Computed values

DFT (PBEsol) predicts that rock-salt InN (space group Fm-3m) has a B_0 of 179 GPa. In experiments on it, the bulk modulus is 163 GPa (rock-salt, high-pressure phase, zero-pressure value, energy-dispersive XRD).
PET-OMat-S (machine-learned potential) gives Ti2V3Mn (space group R-3m) a Hill-averaged shear modulus G_H of 45.90 GPa, an E_Hill of 125.5 GPa, an elastic tensor component C11 of 208.5 GPa, an elastic tensor component C12 of 122.0 GPa, an elastic tensor component C13 of 126.3 GPa and an elastic tensor component C33 of 250.9 GPa.